HSE06 predicts that tetragonal NaBaZrSbO6 in P4_2/mmc has a calculated least direct gap of 5.10 eV.